Computed values

ZnInGaO4 (space group R3m, no. 160), W on the Ga site, ordered structure, charge state +3, phonon-carrier scattering neglected, defect concentration 1×10²⁰ cm⁻³, directionally averaged by PBEsol (partly with r²SCAN force constants) + T-matrix and Boltzmann transport (remark: the same calculation in r2SCAN missed its lab check on dopants that give free carriers; the real, disordered material conducts heat much less well) => κL (300 K, defect mass perturbation only) 20.2 W/m·K
the reaction CH3N(CH)CH* → CH3NCH* + CH* on Ir(111) by optB88-vdW//rev-vdW-DF2 (remark: the same calculation in rev-vdW-DF2 missed its lab check) => Ea from the adsorbed reactant 0.96 eV
two-atom system of uncharged I and Ba in free space, lowest-energy electronic solution found, vs. two non-interacting atoms by scalar-relativistic LDA (remark: not checked against measurements) => potential energy of interaction with the atoms 2.4 Å apart -1.495 eV, potential energy of interaction with the atoms 2.6 Å apart -3.148 eV
amorphous Al2O3 with 7.2×10¹⁴ OH/cm², inhibitor layer of octylphosphonic acid (bound by OctPO3H2 → OctPO3H2*), lateral cell area: 1.11 nm² by rev-vdW-DF2//r²SCAN+rVV10 (remark: r2SCAN+rVV10 missed its lab check on layers' densities and losses; one patch of a glass that a learned potential made; some protons have moved; the slab has a lower form) => areal density at saturation (limit: no sites left, or further molecules bound more than 0.8 eV less strongly than the first) 4.5 molecules per nm²
wurtzite AlN with Zn on 8.33% of the cation sites and Si on 8.33% of the cation sites, (0001) film at +1% biaxial strain, one quasi-random Al40Zn4Si4N48 cell by DFT (LDA) (remark: the same calculation in r2SCAN+rVV10 missed its lab check) => thickness-mode electromechanical coupling coefficient kt² 9.1 %
anatase TiO2 (space group I41/amd), Al on Ti's site next to a vacancy of O, charge +2, spin 1/2, about C1 symmetry, nucleus: Ti with 6 O at 1.82 to 2.11 Å, 2.11 Å from the atom with the most spin by DFT-HSE06 (remark: the defect's images may have set the spin's place) => site-projected net spin of p character (PAW sphere) -0.003 electrons, integrated d spin density inside the atomic PAW sphere -0.019 electrons
amorphous In-Ga-Zn oxide (In:Ga:Zn = 1:1:2), O atom (bonded to 2 In and 2 Zn; 3.18 Å from the defect) at interstitial H (charge +1; as a hydroxyl; nearest metals Zn at 2.2 Å, Zn at 2.5 Å, In at 2.6 Å, In at 2.8 Å and In at 2.8 Å) by DFT-r2SCAN (remark: not checked against measurements; a learned potential made the glass; without the cell's charged background, about 0.2 eV higher per unit of positive charge; with the core hole its sign may differ) => ΔEB(O 1s, initial state) with respect to the pristine-film O average -0.12 eV, initial-state oxygen 1s core-electron binding energy minus that of the same atom without the defect 0.04 eV
Gd substituting for Ga at the 180° domain wall on (10-10) in wurtzite GaN, zigzag inversion domain boundary (IDB*), charge state q = 0, one defect per 99 Å² of wall by HSE06 on r²SCAN+rVV10 geometries (remark: not checked against measurements) => defect-to-DW binding energy (positive means attraction) 0.116 eV, abs(E_domain 1 − E_domain 2) of the defect 0.000 eV
cyclo[CCHCHCHCH]_ads → cyclo[CCCHCHCH]_ads + H_ads at the Al/Co-terminated CoAl(110) surface by r²SCAN+rVV10//rev-vdW-DF2 (remark: the same calculation in rev-vdW-DF2 missed its lab check; the slab's lower magnetic state isn't used) => Ea from the adsorbed reactant 0.28 eV
a-SiBCN containing 8 at.% H (Si28B24N54C8H10 cell), reaction B-N + NH3 → B-NH2 + H-N of one molecule with one B-N bond, minimum over the sampled bonds of this type by rev-vdW-DF2 on r²SCAN+rVV10 geometries (remark: the same calculation in r2SCAN+rVV10 missed its lab check on reaction energies; the glass is a bond-switching model; this glass's gap and easiest reactions may be those of defects) => overall reaction energy from the free gas molecule and guest-free glass to the product (negative if downhill) -2.18 eV
pyridine adsorbed on W(110), with half a layer of O in threefold hollows (2×1), molecular adsorption, coverage 0.88 nm⁻² by r²SCAN+rVV10 => surface deformation energy 0.29 eV, deformation energy of the adsorbate 0.03 eV, ΔE_int of the deformed adsorbate and slab -1.61 eV, E_ads,nl (nonlocal dispersion part of the adsorption energy) -0.43 eV
bare AlN(10-10), band of the rock of CH3 bonded to Si (mixed with the rock of CH3 bonded to Al and Si; the 2nd highest in wavenumber of 3 such; 2 modes per cell) at the reacting site after the step SiMe3(NMe2) → SiMe3* + NMe2*, 0.9 nm² cell by DFT-PBEsol (remark: not checked against measurements; the product may have lower forms) => infrared intensity per cell for polarization perpendicular to the surface 0.3 km/mol
a-In-Ga-O (cation ratio In:Ga = 1:5), In atom (with a share of the trapped electrons; neighbours O at 2.18, 2.18, 2.23 and 2.42 Å; nearest metal Ga at 2.64 Å; 1.52 Å from the defect) at an O vacancy (charge 0; the missing O was bonded to 1 In and 2 Ga; nearest metals In at 1.5 Å, Ga at 1.8 Å, Ga at 2.5 Å, Ga at 3.4 Å and Ga at 3.7 Å) by DFT-r2SCAN (remark: a learned potential made the glass) => gain ΔNs in sphere-integrated s-state occupation, referenced to the same atom in the defect-free system 0.15
gas-phase dissociative electron attachment e⁻ + Co(allyl)(CO)3 → Co(CO)3 + allyl⁻ by PBE0-D3(BJ)//ωB97X-D3(BJ) (remark: not checked against measurements; the double hybrid and the other functionals disagree) => thermochemical onset at 0 K 1.66 eV
O atom in an interstitial site of the asymmetric 64° (8 -9 1 12)/(3 2 -5 -18) GB in hcp Ru, stability rank 64 (of 159 sites, from the most stable down) by ML interatomic potential, 0.8 solute atoms per nm² of area by RPBE (remark: not checked against measurements) => energy change on moving the solute from its most stable site in bulk Ru to this site (negative if bound) -1.33 eV
ZrAl (space group Cmcm, no. 63), zirconium antisite on the aluminum site paired with aluminum interstitial, most stable of the geometries considered by DFT-r2SCAN => Ω_rel (supercell size: 96 sites) 27.7 Å³
slab model of the monoclinic Hf0.5Zr0.5O2 (001) surface (P21/c, free-standing, 6 cation layers), Hf and Zr on alternate atomic planes, top and bottom surfaces each with 2 × (2 F in place of one O) per 27 Å² cell by r²SCAN+rVV10 (remark: not checked against measurements) => ECoN in cation layer 1 from the surface (mean of both sides) 6.55, ECoN in cation layer 2 from the surface (mean of both sides) 6.8, ECoN in cation layer 3 from the surface (mean of both sides) 6.8
unsupported 5-cation-layer ZrO2 (101) slab cleaved from the tetragonal P42/nmc phase, indices based on a 3.6 × 3.6 × 5.2 Å unit cell, bare surfaces by r²SCAN+rVV10 (remark: not checked against measurements) => surface stress component parallel to the 7.19 Å lattice vector (positive = tensile) 5.31 N/m, tension-positive surface stress at right angles to the cell's 7.19 Å side 4.46 N/m, magnitude of the surface shear stress along the 7.19 Å cell edge 0.35 N/m
Si, substitutional F impurity, neutral charge state, 1 unpaired electron, off-site F, resembling a vacancy–interstitial pair, defect concentration 1 × 10²⁰ cm⁻³ by r²SCAN + T-matrix and Boltzmann transport (remark: this method missed its lab check; leaves out scattering by the defect's spin or reorientation; rough, as its spin state depends on the k-points; rough, as an atom is too loosely held to be harmonic) => relative lowering of the 300 K lattice thermal conductivity 71 %, extra thermal resistivity at room temperature 15 m K/kW
interstitial Cs in amorphous Al2O3, total charge +1, sample mean over the set of cells by DFT-r2SCAN (remark: a learned potential made the glass) => Bader atomic charge of Cs at the migration starting point 0.82 e, total magnetic moment in the initial state of migration 0 μ_B, d_min(Cs–X), X = any atom, migration initial state 2.69 Å, distortion energy of the amorphous matrix in the initial state of migration 0.83 eV
rutile SnO2 (space group P42/mnm), Sc on Sn's site by r²SCAN with HSE06 band edges + a polaron self-interaction correction (remark: this method missed its lab check on levels) => zero-phonon line for electron capture in charge state 0 1.99 eV, reorganization energy for electron capture by the q = 0 defect 1.03 eV, mean phonon energy ħω for electron capture at q = 0 52 meV, lower bound on the Huang–Rhys factor S for electron capture in charge state 0 19.7, classical ΔEb for nonradiative electron capture at charge 0 0.22 eV, emission FWHM at room temperature for electron capture in charge state 0 0.62 eV
gas-phase dissociative electron attachment e⁻ + HfCp2Br2 → HfCpBr2⁻ + Cp by PBE0-D3(BJ)//ωB97X-D3(BJ) (remark: not checked against measurements; a ground state's spin is unsure) => thermochemical onset at 0 K 3.13 eV
Zn and Ge co-doped wurtzite GaN (16.7% and 16.7% of cation sites, respectively), cell and ions relaxed to zero stress, single Ga32Zn8Ge8N48 SQS cell by r²SCAN+rVV10 (remark: not checked against measurements) => static dielectric constant in the c-plane, strain-clamped 10.15, static dielectric constant along c at fixed strain 11.10
gaseous Zr(OtBu)3, name: tris(tert-butoxo)zirconium by binary-encounter-Bethe (BEB) theory on Hartree-Fock orbitals with an ωB97M-V threshold (remark: not checked against measurements; Hartree-Fock's electronic state may differ from DFT's) => electron collisional ionisation rate coefficient in a Maxwellian plasma with kT_e = 2 eV 1.6e-15 m³/s, electron collisional ionisation rate coefficient in a Maxwellian plasma with kT_e = 3 eV 8.5e-15 m³/s, electron collisional ionisation rate coefficient in a Maxwellian plasma with kT_e = 5 eV 4.9e-14 m³/s, electron collisional ionisation rate coefficient in a Maxwellian plasma with kT_e = 10 eV 2.6e-13 m³/s
adsorbed CF3CO on Rh(111) with preadsorbed N at 4.0 atoms/nm², simulation cell of 1.01 nm² in the surface plane by RPBE//rev-vdW-DF2 (remark: the same calculation in rev-vdW-DF2 missed its lab check on clean surfaces) => ΔE_form (ref. H2O(g), CH4(g), HF(g), H2(g)) 5.39 eV, change in E_ads with respect to the pristine surface (positive = less strongly bound) 0.29 eV
reaction TaOF2(g) + e⁻ → TaOF⁻(g) + F(g) by ωB97M-V//ωB97X-D3(BJ) (remark: not checked against measurements) => thermochemical onset at 0 K 4.98 eV
Cl_O in amorphous In-Ga-Zn-O (In:Ga:Zn = 3:1:1), fourfold O site in the pristine host, with Zn at 2.07 Å and In at 2.12, 2.16 and 2.22 Å by HISS (remark: a learned potential made the glass; not checked against measurements; one site in one model) => ΔE_rxn of O vacancy filling (½Cl2 reference, charge 0 → +1, EF = EC, negative when favored) -1.83 eV, ΔE_rxn of O vacancy filling (½Cl2 reference, charge +2 → +1, EF = EC, negative when favored) -2.46 eV
a (110) superlattice of rutile TiO2 and HfO2, 3 and 1 cation planes in turn, stress-free, space group Pm, the ideal rutile cell's axes a ≤ b by r²SCAN+rVV10 (remark: not checked against measurements; the rutile cell can't hold a distortion that may lower it; undoped rutile TiO2 comes out much too soft) => average polar shift of Ti in the a direction 0.035 Å, mean polar displacement Δ_Ti along b 0.035 Å, average c-axis polar displacement of titanium atoms 0.016 Å
2H-WSe2 (space group P63/mmc), vanadium (V, which isn't a vacancy) on W's site, with the pure elements as reservoirs by r²SCAN+rVV10 with HSE06 band edges (remark: not checked against measurements) => midgap formation energy -0.83 eV, energetically most favorable charge state, Fermi level halfway between VBM and CBM -1 e
O vacancy in amorphous ZrO2 stack with Pt(111) electrodes, 9.6 angstrom from the electrode's outer atomic plane at interface no. 1, inside non-crystalline ZrO2, bonding partners 4 Zr, 9.9×10¹³ per square centimetre by DFT-HSE06 (remark: one site in one model; includes a wider rearrangement of the stack; a lone defect's would differ; run without spin; not checked against measurements) => E_form (EF = electrode Fermi level, μ referenced to molecular O2) 1.95 eV, O scavenging energy, site to electrode interstitial (negative if favorable) 2.84 eV, reaction energy for moving this site's oxygen atom to the nearer interface (negative = exothermic) 0.56 eV
two-atom system of uncharged Be and Lu in free space, lowest-energy state found, classical scattering from the repulsive branch, as a function of c.m. collision energy by scalar-relativistic Hartree-Fock (remark: not checked against measurements) => momentum-transfer cross section at 100 eV 2.44 Å², momentum-transfer cross section at 300 eV 1.32 Å², momentum-transfer cross section at 1000 eV 0.605 Å², momentum-transfer cross section at 3000 eV 0.266 Å²
amorphous 4:2:3 indium-gallium-zinc oxide, Ga atom (bonded to 4 O; 2.80 Å from the defect) at interstitial H (charge -1; as a hydroxyl; nearest metals Ga at 2.4 Å, Zn at 2.5 Å, Ga at 2.8 Å, Ga at 2.9 Å and In at 3.0 Å) by HSE06 on r²SCAN geometries (remark: such values missed their lab check; a learned potential made the glass; it may ionize in a larger cell; metals trap two of the electrons, and in HSE06 such forms are almost never as stable as charge +1; includes a lasting rearrangement of the glass) => ⁷¹Ga C_Q 13.3 MHz